Simulation summary

DFT-HSE06 run on dangling bond of O3≡Si• type near the Si(001)/SiO2 interface, 3.1 Å into the amorphous SiO2 from interface 1, total charge 0, reaction: Si• + HF → Si-F + H (remark: one path at one site in one model; not checked against measurements) finished: EIS − E(DB⁰) − E(HF, gas) = -0.31 eV, apparent reaction barrier measured from the isolated neutral dangling bond and gaseous HF = 0.63 eV, reaction energy from isolated reactants to isolated products = -1.07 eV
DFT-r2SCAN run on near-interface Ge dangling bond (back bonds: 2 Ge, 1 O) in GeO2 on Ge(001), 0.9 Å into the Ge from interface 1, total charge 0, reaction: Ge• + HF → Ge-F + H (remark: one path at one site in one model; an end point may not be fully relaxed; the path dips below its start; not checked against measurements) finished: EIS − E(DB⁰) − E(HF, gas) = -0.16 eV
RPBE run on C dangling bond back-bonded to three C atoms near the SiO2/diamond(111) interface, 0.7 Å into the diamond from interface 1, total charge 0, reaction: C• + HF → C-F + H (remark: one path at one site in one model; not checked against measurements) finished: EIS − E(DB⁰) − E(HF, gas) = 0.22 eV, apparent reaction barrier measured from the isolated neutral dangling bond and gaseous HF = 3.48 eV, final-state energy on the reaction path, measured from the unreacted neutral dangling bond and isolated HF = 2.71 eV, reaction energy from isolated reactants to isolated products = 2.45 eV
RPBE run on near-interface Si dangling bond (back bonds: 2 Si, 1 O) in HfSiO4 on Si(001), 0.7 Å into the Si from interface 1, the upper (001) face of Si against HfSiO4, total charge 0, reaction: Si• + HF → Si-F + H (remark: one path at one site in one model; the released atom ends up bonded, not free; not checked against measurements) finished: EIS − E(DB⁰) − E(HF, gas) = 0.19 eV, apparent reaction barrier measured from the isolated neutral dangling bond and gaseous HF = 0.99 eV, final-state energy on the reaction path, measured from the unreacted neutral dangling bond and isolated HF = -0.51 eV